DFT results

At the r²SCAN+rVV10 level, cesium potassium thallium bromide (Cs<sub>2</sub>KTlBr<sub>6</sub>) (Fm-3m, #225) shows a shortest Tl–Br distance of 2.73 Å, a shortest K–Br distance of 3.05 Å and a shortest Cs–Br distance of 4.09 Å.